Crystal  Symmetry  System  Method  N(E) within ~0.4 eV of EF [states/eV per atom]
rock-salt TiC  Fm-3m  neutral C vacancy, 32-atom cell  PBE  0.224